{"compound": "AlBSb2", "space_group": "Pmn2_1", "method": "DFT-r2SCAN", "volume [Å³/atom]": 23.4}
{"compound": "La-Mn-Co compound LaMnCo2", "space_group": "R-3m", "method": "DFT-HSE06", "remark": "doubtful: it relaxed to a cell whose proportions differ from the given one's by over 8%", "volume [Å³/atom]": 21.3}